Crystal; Symmetry; Method; Result
SrMgAgSi2; I-4m2, No. 119; r2SCAN meta-GGA; "ħω_p 4.31 eV; Fermi-surface rms average of vF 8.49 ×10⁵ m/s; figure of merit ρ0λ 22.7 ×10⁻¹⁶ Ω m²; ωp,min 4.00 eV; max. plasma freq. 4.45 eV; resistivity scaling figure of merit ρλ for the best axis 22.3 ×10⁻¹⁶ Ω m²"
Cs2Bi2USe6; C2/m, No. 12; r²SCAN+rVV10; CBM effective mass 34.00 m_e
AgAl5; P-3m1, No. 164; r2SCAN meta-GGA; formation enthalpy 0.0 eV per atom